Calculated properties

[r2SCAN+rVV10] BiGeO4 (P2/c), (001) surface: E_surf = 1.06 J/m^2
[r2SCAN] orthorhombic perovskite LaInO3(120): E_surf = 1.31 J/m^2
[r2SCAN+rVV10] InAl3As4(310) (#215): E_surf = 1.11 J/m^2
[r2SCAN] Cs2ThNi6P6(001) (#139), no spin: E_surf = 0.36 J/m^2
[r2SCAN+rVV10] MgCdSn2P4 (I-4), (114) surface: E_surf = 0.96 J/m^2
[r2SCAN] Cu5Ga3Al2Se9S (C2), (11-2) surface: E_surf = 0.46 J/m^2
[r2SCAN+rVV10] Re3H (Immm), (013) surface: E_surf = 1.75 J/m^2
[r2SCAN] Ca2Au5Zn5 (Pmmm), (001) surface: E_surf = 0.92 J/m^2
[r2SCAN+rVV10] PF3(103) (#62): E_surf = 0.08 J/m^2
[r2SCAN] CaGaC3(001) (#47): E_surf = 0.59 J/m^2
[r2SCAN] CoAl3 (P63/mmc), (21-30) surface, no spin: E_surf = 1.55 J/m^2
[r2SCAN+rVV10] Hf4GeSe9 (R-3m), (0001) surface: E_surf = 0.16 J/m^2
[r2SCAN+rVV10] TaAu2(30-31) (#191): E_surf = 2.28 J/m^2
[r2SCAN] LaDyTi2O5S2(101) (#107): E_surf = 1.01 J/m^2
[r2SCAN] Zr3WN6(110) (#36): E_surf = 0.96 J/m^2
[r2SCAN] Ba3TiO5(010) (#38): E_surf = 0.67 J/m^2